Calculated properties

InGaZnO₄ (amorphous), In atom (neighbours O at 2.08, 2.19, 2.21, 2.22, 2.30 and 2.33 Å; nearest metal Ga at 2.96 Å; 6.39 Å from the defect) at an O vacancy holding one H (charge 0; as H on metal; the missing O was bonded to 1 In and 3 Zn; nearest metals Zn at 1.7 Å, Zn at 1.9 Å, Zn at 2.6 Å, In at 2.7 Å and Ga at 3.2 Å)
functional: HSE06 on r2SCAN geometries
remark: not checked against measurements; a learned potential made the glass; this method's Ga and In couplings were 30 to 70% too small in two measured radicals; the isotropic part lacks core polarization; this form is never the stable one in HSE06
isotropic hyperfine interaction with the indium-115 nucleus: 24.3 MHz
A_min(¹¹⁵In) (hyperfine principal value of smallest magnitude): 23.8 MHz
second-strongest principal hyperfine coupling to the indium-115 nucleus: 23.8 MHz
largest-magnitude eigenvalue of the In-115 hyperfine matrix: 25.2 MHz

amorphous SiO2 with 2.1 OSiMe3 and 2.1 OH per nm², recoil ejection of CH3 from the surface, kick along the outward normal to the group CH3 as a whole, which has 1 C-Si bond to the surface and whose C lies 0.92 Å below the highest atom, 1.45 nm² cell at 0 K
functional: HSE06 on r2SCAN geometries
remark: not checked against measurements; a learned potential made the glass
frozen-geometry removal energy E_rem of neutral CH₃: 4.38 eV